Calculated properties

Formula; Symmetry; Case; Functional; Remark; Result; expt.
lanthanum molybdenum oxide La₂MoO₆; I4̄2m; P = 6 GPa; HSE; -; "onset energy of strong light absorption (abs. coeff. 10/μm) 5.521 eV; reflectance (589 nm) 11.88 %; optical constant n at 589 nm 2.052; extinction coefficient κ (λ = 589 nm) 0.000; optical constant n at 193 nm 2.039; extinction coefficient κ (λ = 193 nm) 0.925"; -
PdTeO₃; P2₁/m; -; HSE; -; "onset energy of strong light absorption (abs. coeff. 10/μm) 3.322 eV; reflectance (589 nm) 17.06 %; optical constant n at 589 nm 2.407; extinction coefficient κ (λ = 589 nm) 0.000; optical constant n at 193 nm 2.037; extinction coefficient κ (λ = 193 nm) 1.166"; -
In2GaAlN4; Amm2; -1% uniaxial strain along [100]; GGA-PBEsol; -; "onset energy of strong light absorption (abs. coeff. 10/μm) 2.485 eV; reflectance (589 nm) 21.38 %; optical constant n at 589 nm 2.661; extinction coefficient κ (λ = 589 nm) 0.369; optical constant n at 193 nm 2.319; extinction coefficient κ (λ = 193 nm) 1.558"; -
bismuth(III) fluoride; P6₃/mmc; -; r²SCAN; -; "onset energy of strong light absorption (abs. coeff. 10/μm) 5.886 eV; reflectance (589 nm) 10.19 %; optical constant n at 589 nm 1.938; extinction coefficient κ (λ = 589 nm) 0.000; optical constant n at 193 nm 2.797; extinction coefficient κ (λ = 193 nm) 0.965"; BiF3 (phase not stated): refractive index = 1.74 (at 589 nm)
hafnium tantalum tungsten oxide HfTa₂WO₁₀; P4; P = 10 GPa; SCAN; -; "onset energy of strong light absorption (abs. coeff. 10/μm) 4.041 eV; reflectance (589 nm) 16.38 %; optical constant n at 589 nm 2.360; extinction coefficient κ (λ = 589 nm) 0.000; optical constant n at 193 nm 2.598; extinction coefficient κ (λ = 193 nm) 1.023"; -
chalcopyrite AGS; -; biaxially strained by +3.6% in the (100) plane; GGA-PBEsol; -; "onset energy of strong light absorption (abs. coeff. 10/μm) 2.289 eV; reflectance (589 nm) 27.47 %; optical constant n at 589 nm 3.162; extinction coefficient κ (λ = 589 nm) 0.343; optical constant n at 193 nm 2.323; extinction coefficient κ (λ = 193 nm) 1.932"; unstrained AgGaS2 (chalcopyrite, I-42d): refractive index = 2.4
CuSrSF; P4/nmm; uniaxially strained by -3.6% along [001]; PBEsol+D3(BJ); -; "onset energy of strong light absorption (abs. coeff. 10/μm) 2.745 eV; reflectance (589 nm) 22.76 %; optical constant n at 589 nm 2.821; extinction coefficient κ (λ = 589 nm) 0.089; optical constant n at 193 nm 2.092; extinction coefficient κ (λ = 193 nm) 0.933"; -
cubic dimagnesium germanide; -; uniaxially strained by +1% along [001]; DFT-LDA; -; "onset energy of strong light absorption (abs. coeff. 10/μm) 1.560 eV; reflectance (589 nm) 52.52 %; optical constant n at 589 nm 5.876; extinction coefficient κ (λ = 589 nm) 1.492; optical constant n at 193 nm 0.407; extinction coefficient κ (λ = 193 nm) 2.076"; unstrained Mg2Ge (Fm-3m): refractive index = 3.9 (at 550 nm, approximate value)
H₂Ca₂O₃; P3̄m1; uniaxially strained by +0.8% along [112̄0]; HSE; -; "onset energy of strong light absorption (abs. coeff. 10/μm) 6.677 eV; reflectance (589 nm) 6.247 %; optical constant n at 589 nm 1.666; extinction coefficient κ (λ = 589 nm) 0.000; optical constant n at 193 nm 2.023; extinction coefficient κ (λ = 193 nm) 0.094"; -
MgB₂GeO₆; R3̄; P = 8 GPa; DD-PBE0; -; "onset energy of strong light absorption (abs. coeff. 10/μm) 9.356 eV; reflectance (589 nm) 6.215 %; optical constant n at 589 nm 1.664; extinction coefficient κ (λ = 589 nm) 0.000; optical constant n at 193 nm 1.775; extinction coefficient κ (λ = 193 nm) 0.000"; -
cadmium mercury zinc selenide CdHg₂Zn₃Se₆; Pmm2; -; Hartree-Fock; -; "onset energy of strong light absorption (abs. coeff. 10/μm) 7.787 eV; reflectance (589 nm) 10.63 %; optical constant n at 589 nm 1.967; extinction coefficient κ (λ = 589 nm) 0.000; optical constant n at 193 nm 2.251; extinction coefficient κ (λ = 193 nm) 0.000"; -
Cd2Zn2SeTe3; P-4m2; -; r²SCAN; -; "onset energy of strong light absorption (abs. coeff. 10/μm) 2.481 eV; reflectance (589 nm) 26.12 %; optical constant n at 589 nm 3.079; extinction coefficient κ (λ = 589 nm) 0.185; optical constant n at 193 nm 1.676; extinction coefficient κ (λ = 193 nm) 2.124"; -
potassium hexafluoroosmate(V); R3̄; -; GGA-PBEsol; -; "onset energy of strong light absorption (abs. coeff. 10/μm) 4.259 eV; reflectance (589 nm) 6.475 %; optical constant n at 589 nm 1.683; extinction coefficient κ (λ = 589 nm) 0.000; optical constant n at 193 nm 1.430; extinction coefficient κ (λ = 193 nm) 0.006"; -
NaKPo; P4/nmm; -; HSE; -; "onset energy of strong light absorption (abs. coeff. 10/μm) 3.155 eV; reflectance (589 nm) 18.70 %; optical constant n at 589 nm 2.517; extinction coefficient κ (λ = 589 nm) 0.113; optical constant n at 193 nm 1.334; extinction coefficient κ (λ = 193 nm) 1.667"; -
LiCsO₈BrCl; R3m; -; GGA-PBEsol; -; "onset energy of strong light absorption (abs. coeff. 10/μm) 4.397 eV; reflectance (589 nm) 8.256 %; optical constant n at 589 nm 1.806; extinction coefficient κ (λ = 589 nm) 0.000; optical constant n at 193 nm 2.193; extinction coefficient κ (λ = 193 nm) 0.177"; -
Mg₂Ge₅ZnO₈; P4mm; P = 0.5 GPa; HSE; -; "onset energy of strong light absorption (abs. coeff. 10/μm) 3.856 eV; reflectance (589 nm) 16.71 %; optical constant n at 589 nm 2.383; extinction coefficient κ (λ = 589 nm) 0.000; optical constant n at 193 nm 2.146; extinction coefficient κ (λ = 193 nm) 1.546"; -
Ba5Bi2OSe; P4/mmm; -; TPSSh; -; "onset energy of strong light absorption (abs. coeff. 10/μm) 1.845 eV; reflectance (589 nm) 31.13 %; optical constant n at 589 nm 3.277; extinction coefficient κ (λ = 589 nm) 0.859; optical constant n at 193 nm 1.473; extinction coefficient κ (λ = 193 nm) 1.716"; -
rubidium potassium niobium oxide Rb₂KNb₃O₉; P3m1; -; OFR2; -; "onset energy of strong light absorption (abs. coeff. 10/μm) 3.362 eV; reflectance (589 nm) 18.94 %; optical constant n at 589 nm 2.541; extinction coefficient κ (λ = 589 nm) 0.000; optical constant n at 193 nm 1.545; extinction coefficient κ (λ = 193 nm) 0.335"; -
GaBi₃S₃Te₃; Pm; under biaxial strain of +2.4% in the (001) plane, other dimensions fixed; evGW0@r²SCAN; -; "onset energy of strong light absorption (abs. coeff. 10/μm) 2.268 eV; reflectance (589 nm) 39.84 %; optical constant n at 589 nm 4.407; extinction coefficient κ (λ = 589 nm) 0.261; optical constant n at 193 nm 0.900; extinction coefficient κ (λ = 193 nm) 1.834"; -
Cs₆OTe₂; P3̄m1; P = 0.5 GPa; HSE; -; "onset energy of strong light absorption (abs. coeff. 10/μm) 3.345 eV; reflectance (589 nm) 13.29 %; optical constant n at 589 nm 2.147; extinction coefficient κ (λ = 589 nm) 0.000; optical constant n at 193 nm 1.349; extinction coefficient κ (λ = 193 nm) 1.066"; -
LiYO2; P4/nmm; -; MGGAC; -; "onset energy of strong light absorption (abs. coeff. 10/μm) 5.827 eV; reflectance (589 nm) 9.632 %; optical constant n at 589 nm 1.900; extinction coefficient κ (λ = 589 nm) 0.006; optical constant n at 193 nm 2.356; extinction coefficient κ (λ = 193 nm) 0.476"; -
Cd3SnSi2O8; C2/m; -; HSE; -; "onset energy of strong light absorption (abs. coeff. 10/μm) 3.019 eV; reflectance (589 nm) 10.92 %; optical constant n at 589 nm 1.987; extinction coefficient κ (λ = 589 nm) 0.000; optical constant n at 193 nm 1.894; extinction coefficient κ (λ = 193 nm) 0.546"; -
NiWO4; P2/c; -; HSE; -; "onset energy of strong light absorption (abs. coeff. 10/μm) 4.515 eV; reflectance (589 nm) 16.41 %; optical constant n at 589 nm 2.362; extinction coefficient κ (λ = 589 nm) 0.000; optical constant n at 193 nm 2.311; extinction coefficient κ (λ = 193 nm) 1.365"; -
Na3ScF6; Fm-3m; -; r²SCAN; -; "onset energy of strong light absorption (abs. coeff. 10/μm) 8.023 eV; reflectance (589 nm) 2.649 %; optical constant n at 589 nm 1.389; extinction coefficient κ (λ = 589 nm) 0.000; optical constant n at 193 nm 1.555; extinction coefficient κ (λ = 193 nm) 0.000"; Na3ScF6 (β, P21/c): refractive index = 1.368 (at 589 nm, in the basal plane)
KCN; Cc; -; GGA-PBEsol; -; "onset energy of strong light absorption (abs. coeff. 10/μm) 6.020 eV; reflectance (589 nm) 5.067 %; optical constant n at 589 nm 1.581; extinction coefficient κ (λ = 589 nm) 0.000; optical constant n at 193 nm 1.997; extinction coefficient κ (λ = 193 nm) 0.312"; KCN (cubic, Fm-3m): refractive index = 1.41 (at 589 nm)
chromium silver oxide Cr₃AgO₈; C2/m; -; GGA-PBEsol; -; "onset energy of strong light absorption (abs. coeff. 10/μm) 1.111 eV; reflectance (589 nm) 26.01 %; optical constant n at 589 nm 2.683; extinction coefficient κ (λ = 589 nm) 0.970; optical constant n at 193 nm 1.645; extinction coefficient κ (λ = 193 nm) 1.181"; -
tetradymite-type Bi₂Se₂Te; -; uniaxially strained by +2.4% along [0001]; r²SCAN+D3(BJ); -; "onset energy of strong light absorption (abs. coeff. 10/μm) 1.534 eV; reflectance (589 nm) 56.91 %; optical constant n at 589 nm 5.959; extinction coefficient κ (λ = 589 nm) 2.624; optical constant n at 193 nm 1.022; extinction coefficient κ (λ = 193 nm) 1.521"; -
4H-stannic sulfide; -; uniaxially strained by +1% along [112̄0]; r²SCAN; -; "onset energy of strong light absorption (abs. coeff. 10/μm) 3.064 eV; reflectance (589 nm) 24.12 %; optical constant n at 589 nm 2.930; extinction coefficient κ (λ = 589 nm) 0.014; optical constant n at 193 nm 2.558; extinction coefficient κ (λ = 193 nm) 2.255"; unstrained SnS2 (P-3m1): refractive index = 2.85 (in the basal plane)
strontium lead tin oxide SrPbSn₂O₆; I4̄2m; biaxially strained by +3% in the (100) plane; r²SCAN; -; "onset energy of strong light absorption (abs. coeff. 10/μm) 3.773 eV; reflectance (589 nm) 15.75 %; optical constant n at 589 nm 2.316; extinction coefficient κ (λ = 589 nm) 0.000; optical constant n at 193 nm 2.200; extinction coefficient κ (λ = 193 nm) 1.073"; -
silver lanthanum arsenide Ag₃LaAs₂; P3̄m1; -; HSE; -; "onset energy of strong light absorption (abs. coeff. 10/μm) 1.280 eV; reflectance (589 nm) 52.28 %; optical constant n at 589 nm 4.548; extinction coefficient κ (λ = 589 nm) 2.710; optical constant n at 193 nm 1.550; extinction coefficient κ (λ = 193 nm) 1.968"; -
2H-tungsten(IV) telluride; -; uniaxially strained by +0.75% along [112̄0]; r²SCAN+rVV10; doubtful; onset energy of strong light absorption (abs. coeff. 10/μm) 1.455 eV; -
Sc4P2SbAsO16; Immm; -; r²SCAN; -; "onset energy of strong light absorption (abs. coeff. 10/μm) 5.072 eV; reflectance (589 nm) 12.68 %; optical constant n at 589 nm 2.106; extinction coefficient κ (λ = 589 nm) 0.004; optical constant n at 193 nm 2.351; extinction coefficient κ (λ = 193 nm) 0.880"; -